First-principles data

crystal	functional	remark	E_form using CH₄ gas and H₂ gas as references [eV]
CHCHCHCHCH adsorbed on Si-terminated Mo5Si3(110)	RPBE//rev-vdW-DF2	the same calculation in rev-vdW-DF2 missed its lab check	6.73